[transition-state theory with Eckart tunneling on r²SCAN-D4//ωB97X-D3(BJ)] protonolysis reaction Ga(CH3)3(g) + CH3SH(g) → Ga(CH3S)(CH3)2(g) + CH4(g) (remark: the same calculation in ωB97M-V missed its lab check on rates): log10 k_HPL at 100 °C (k in cm³/molecule/s) = -16.9, log10 k_HPL at 200 °C (k in cm³/molecule/s) = -16.4, log10 k_HPL at 300 °C (k in cm³/molecule/s) = -15.9, log10 k_HPL at 400 °C (k in cm³/molecule/s) = -15.6
[DFT (r2SCAN)] SiO2 (space group P4_12_12), α-cristobalite structure, in shear on (011) along [100], other stresses relaxed (remark: past the first instability in r2SCAN): shear component of the Cauchy stress at an imposed shear strain of 49% = 17.6 GPa, shear component of the Cauchy stress at an imposed shear strain of 50.7% = 18.0 GPa, shear component of the Cauchy stress at an imposed shear strain of 52.5% = 17.9 GPa, shear component of the Cauchy stress at an imposed shear strain of 56% = 10.2 GPa
[hybrid DFT (HSE06)] N-decorated V_O near the interface between the (100) face of orthorhombic Hf0.5Zr0.5O2 and amorphous Al2O3, 0.0 Å into the amorphous Al2O3 from interface 1 (remark: one site in one model): net spin magnetic moment in charge state +4 = 1 Bohr magnetons, nearest-neighbor distance of the N atom, to O, charge state +4 = 1.327 Å, IAO partial charge on N (charge state +4) = 0.10 e, largest Hirshfeld-projected spin on any one atom, an N atom, charge state +4 = 0.51 Bohr magnetons
[DFT (r2SCAN)] amorphous indium gallium zinc oxide with an atomic ratio of In:Ga:Zn = 3:2:1, O atom (neighbours Ga at 1.83 Å (which has 4 O), Zn at 1.94 Å (4 O), In at 2.35 Å (6 O), In at 2.50 Å (6 O); 2.53 Å from the defect) at an O vacancy (charge +2; the missing O was bonded to 2 In and 1 Ga; nearest metals Ga at 2.3 Å, In at 2.5 Å, In at 2.6 Å, Zn at 2.9 Å and In at 3.1 Å) (remark: such values missed their lab check; a learned potential made the glass): nuclear quadrupole coupling constant C_Q of ¹⁷O = -3.52 MHz, ηQ = 0.38
[LDA + Kubo-Greenwood on PBEsol geometries] Ni5Al3 (space group Cmmm), randomly distributed Al vacancies, 6.2 per 100 lattice sites, or 17% of the Al sites, begun with parallel moments, atoms at rest, averaged over directions: residual electrical resistivity of the up-spin subband alone (initial moments taken as spin up) = 150 μΩ-cm, ρ0↓ (↓ = spin antiparallel to the starting moments) = 150 μΩ-cm
[rev-vdW-DF2 on r²SCAN+rVV10 geometries] organosilicate glass (SiCOH) with CH3/Si = 1 (Si22C22O33H66 model), reaction Si-O + CH3OH → Si-OCH3 + H-O of one molecule with one Si-O bond, at one 1.64 Å bond picked for a low transition state, with the attacked Si bonded to 3 O and 1 C, and the leaving O to 2 Si at an angle of 127° to the bond (remark: barely checked against measurements; the glass is a bond-switching model; probably about 0.2 eV too low, to judge by coupled cluster on molecules): energy of the activated complex relative to the free gas and the bare glass = 0.92 eV, activation barrier ΔE‡ referenced to the molecule's most stable precursor state at the bond = 1.48 eV
[r²SCAN molecular dynamics] pristine Ge(100) in the p(2×2) buckled-dimer reconstruction after an uptake of 6.3 HF nm⁻², recoil ejection of HF from the surface, kick along the outward normal to the group HF as a whole, which has no covalent bonds to the surface and whose F is outermost, 1.28 nm² cell at 0 K, one trajectory after a recoil of 1.415 eV (remark: may be off, as the trajectory didn't conserve energy well): height gain of the HF after 14.8 fs = 0.530 Å, height gain of the HF after 29.8 fs = 1.01 Å, height gain of the HF after 47.8 fs = 1.54 Å, height gain of the HF after 65.8 fs = 2.01 Å, height gain of the HF after 86.8 fs = 2.50 Å, height gain of the HF after 110.8 fs = 3.02 Å
[harmonic transition-state theory on rev-vdW-DF2] loss of one H atom from adsorbed CH3CH(CH3)OH to the Mo(110) surface, leaving CH3CH(CH2)OH* and H*, at an oxygen precoverage of 10.7 atoms per nm², 1.12 nm² cell (remark: this method missed its lab check on clean surfaces' barriers; the layer has a lower arrangement that the search missed; the barrier may be too high, as the path starts above the reactants' lowest state; may be too fast, as any rise to the separated fragments isn't counted): log10 kf(200 °C) in s⁻¹ = -1.8, log10 kf(300 °C) in s⁻¹ = 0.6, log10 kf(400 °C) in s⁻¹ = 2.3
[HSE06 on r²SCAN geometries] amorphous In-Zn oxide (In:Zn = 5:1), O atom (bonded to 2 In and 2 Zn; 2.50 Å from the defect) at an O vacancy holding one H (charge +1; as H on metal; the missing O was bonded to 3 In and 1 Zn; nearest metals In at 1.8 Å, In at 2.0 Å, Zn at 2.2 Å, In at 2.4 Å and In at 3.4 Å) (remark: such values missed their lab check; a learned potential made the glass; includes a lasting rearrangement of the glass; the sign means little, as η is near 1): nuclear quadrupole coupling constant C_Q of ¹⁷O = -3.22 MHz
[LAK on r²SCAN geometries] amorphous indium gallium zinc oxide with an atomic ratio of In:Ga:Zn = 2:1:1, H atom (neighbours In at 1.87 Å (which has 5 O), In at 2.06 Å (4 O); nearest O at 2.58 and 2.61 Å) at an O vacancy holding one H (charge -1; as H on metal; the missing O was bonded to 3 In and 1 Zn; nearest metals In at 1.8 Å, In at 2.1 Å, Zn at 2.2 Å, In at 2.3 Å and Ga at 3.2 Å) (remark: such values missed their lab check, which had only other elements; a learned potential made the glass; it may ionize in a larger cell; metals trap two of the electrons, and in HSE06 such forms are almost never as stable as charge +1): nuclear quadrupole coupling constant C_Q of ²H = 0.039 MHz, ηQ = 0.47
[ωB97M-V/SMD//B3LYP-D4 with no outer waters] aqueous conversion of [Ce(H3SiO4)2(H2O)6]⁺ (square antiprismatic, doublet, ligand bound by 2 O, protonated at O ×6) to [Ce(H3SiO4)2(H2O)5]⁺ (capped trigonal prismatic, doublet, ligand bound by 2 O, protonated at O ×6), balanced by liquid water; ligand, in any protonation state: silicate (remark: not checked against measurements): Gibbs energy change under standard-state conditions at 25 °C = -3.2 kJ/mol
[ωB97M-V//r²SCAN+rVV10] unpassivated InAs(110) surface, reaction Ti(NMe2)4 → Ti(NMe2)3* + NMe2* (dissociative adsorption), 1.57 nm² cell (remark: not checked against measurements): E_ads of the unreacted molecule (negative = bound) = -1.47 eV, ΔE_rxn from the separated reactants to the product = -1.03 eV